Compound & Symmetry & Functional & Result \\
\hline
Tl$_2$PmSmSe$_4$ & P2/m & r2SCAN+rVV10 & m$_h$* (⊥ ab plane) 0.18 mₑ; hole effective mass along the a axis 0.39 mₑ; hole effective mass along the b axis 0.39 mₑ \\
Mg$_5$Zr & P-1 & r²SCAN & zz component of the Zr electric-field-gradient tensor in its principal axis system 4.62 ×10²¹ V/m²; quadrupole asymmetry parameter for zirconium 0.26; Zr NQCC (absolute value) 19.7 MHz; highest-frequency Zr NQR line 5.82 MHz \\
URuSb$_2$ & P4/nmm & r²SCAN & ρλ along the worst axis 51.6 ×10⁻¹⁶ Ω m² \\
ZrRuGe & Ima2 & r²SCAN & C11 293 GPa; C12 131 GPa; C13 141 GPa; C22 324 GPa; C23 127 GPa; C33 324 GPa \\
Co$_3$NiAs$_{12}$ & R-3 & r²SCAN & As 4p orbital occupancy per atom 3.4; band center ε_4p − E$_F$ of occupied As states -4.28 eV \\
NaCeTe2 & R-3m & r2SCAN+rVV10 & avg. Bader vol. (Na) 10.3 Å³; avg. Bader vol. (Ce) 22.8 Å³; avg. Bader vol. (Te) 50.5 Å³ \\
BaSr$_2$CaS$_4$ & P2/m & r2SCAN+rVV10 & compression modulus 54 GPa \\
Ca$_2$Mg$_3$Pt$_2$Ga & Cm & r²SCAN & R(450 nm) 53 %; R(550 nm) 55 %; R(633 nm) 66 %; R(650 nm) 66 % \\
CsErCdSe$_3$ & Cmcm & r2SCAN+rVV10 & hole effective mass along the a axis 0.33 mₑ; m$_h$* (∥ c) 1.4 mₑ; hole effective mass along the b axis 4.1 mₑ \\
Cs$_2$AgAu & Amm2 & r²SCAN & Drude plasma frequency 0.60 eV; RMS Fermi velocity 3.72 ×10⁵ m/s; ρ·λ 537 ×10⁻¹⁶ Ω m²; lowest plasma frequency ω$_p$ 0.46 eV; largest principal value of ω$_p$ 0.70 eV; ρ × λ (best axis) 449 ×10⁻¹⁶ Ω m² \\
C$_{11}$H$_4$O$_3$S$_2$ & P2$_1$ & r2SCAN+rVV10 shifted to the HSE06 gap & long-wavelength refractive index 2.22; electronic part of the relative permittivity (ε$_{el}$) 4.92; n at 589 nm 2.43; birefringence Δn at long wavelengths 0.962; Δn(589 nm) 1.487; energy at which direct absorption first reaches 1 per micrometre 1.78 eV \\
NaSrYCl$_6$ & P-31c & r2SCAN + SOC & spin splitting of the valence band 0.00 meV; k-linear spin-splitting coefficient of the valence band 0.00 eV Å; spin-orbit-induced spin splitting in the conduction band 0.00 meV; coefficient α of the linear-in-k spin splitting in the conduction band 0.00 eV Å \\
CaAlC & R-3m & r2SCAN+rVV10 & zz component of the Ca electric-field-gradient tensor in its principal axis system -2.42 ×10²¹ V/m²; quadrupole asymmetry parameter for calcium 0.00; Ca NQCC (absolute value) 2.39 MHz; highest-frequency Ca NQR line 0.512 MHz; zz component of the Al electric-field-gradient tensor in its principal axis system 0.83 ×10²¹ V/m²; quadrupole asymmetry parameter for aluminum 0.00 \\
C6H4Br2S & P21/c & HSE06 & calculated minimum direct band gap 3.42 eV; calculated fundamental gap including spin–orbit effects 3.41 eV \\
AgPd(IO$_3$)$_3$ & P-1 & HSE06 & calculated minimum direct band gap 3.37 eV; calculated fundamental gap including spin–orbit effects 3.26 eV; calculated minimum direct band gap with spin-orbit coupling 3.31 eV \\
CsUSe3 & Pm-3m & r2SCAN+rVV10 & avg. Bader vol. (Cs) 36.6 Å³; avg. Bader vol. (U) 19.6 Å³; avg. Bader vol. (Se) 35.3 Å³ \\
Sc$_3$Au$_4$Sn$_4$ & Immm & r²SCAN & R(450 nm) 54 %; R(550 nm) 56 %; R(633 nm) 55 %; R(650 nm) 55 % \\
Ag2CuPdCl6 & P1 & r2SCAN+U+rVV10 & zz component of the Cu electric-field-gradient tensor in its principal axis system -8.21 ×10²¹ V/m²; quadrupole asymmetry parameter for copper 0.19; Cu NQCC (absolute value) 43.7 MHz; highest-frequency Cu NQR line 22.0 MHz \\
BaVN$_3$ & Cmcm & r²SCAN & imaginary dielectric function ε$_2$ (interband only) at 0.5 eV 3.7; imaginary dielectric function ε$_2$ (interband only) at 0.75 eV 4.5; imaginary dielectric function ε$_2$ (interband only) at 1 eV 6.4; imaginary dielectric function ε$_2$ (interband only) at 1.25 eV 8.3; imaginary dielectric function ε$_2$ (interband only) at 1.5 eV 12; imaginary dielectric function ε$_2$ (interband only) at 2 eV 15 \\
Ta5Nb2Ni6 & R-3m & r²SCAN & mean atoms-in-molecules (AIM) charge on Ta 0.65 e; mean atoms-in-molecules (AIM) charge on Nb 0.67 e; mean atoms-in-molecules (AIM) charge on Ni -0.76 e \\
LaNi$_3$Cu$_9$ & C2/m & r²SCAN & Fermi-level DOS projected onto La 5d orbitals (per eV per La atom) 0.52; Fermi-level DOS projected onto La 4f orbitals (per eV per La atom) 0.081; Fermi-level DOS projected onto Ni 3d orbitals (per eV per Ni atom) 0.69; Fermi-level DOS projected onto Cu 3d orbitals (per eV per Cu atom) 0.11 \\
SrCaB$_{12}$ & P4/mmm & r²SCAN & calculated band gap 0.00 eV \\
ZnBeSe$_2$ & Pmn2$_1$ & GW (G0W0@r2SCAN) & calculated band gap 3.89 eV \\
BaCu$_2$Ga & R-3m & r²SCAN & C11 128 GPa; C12 46.4 GPa; C13 18.3 GPa; C33 93.6 GPa; C44 8.3 GPa; C14 -2.1 GPa \\